First-principles data

Q: What does GGA-PBEsol give for a neutral Sr-on-Al antisite in Sr3NbAl2O9 in P-3m1 (45-atom cell, from the pure elements)?
A: The formation energy is 7.45 eV.